- In2Ga4Te5Se (Cm), +1.5% biaxial strain in the (010) plane: PET-MAD-S 1.6+D3(BJ) (machine-learned potential) energy relative to the unstrained cell 2.001 meV/atom, mean in-plane stress, positive in tension 0.671 GPa
- BaEuCu2Se2F2 (P4mm), +2% biaxial strain in the (001) plane: PET-OMat-S (machine-learned potential) energy relative to the unstrained cell 3.989 meV/atom, mean in-plane stress, positive in tension 1.590 GPa
- BaO3Sb (C2/m), +1.5% uniaxial strain parallel to [001]: PBEsol energy relative to the unstrained cell 1.629 meV/atom, uniaxial stress, positive in tension 2.443 GPa
- ordered MoSSe0.5Te0.5, 2D sheet, both in-plane lattice constants changed by +0.8%: PBEsol energy relative to the unstrained cell 1.533 meV/atom, mean in-plane stress, positive in tension 1.113 N/m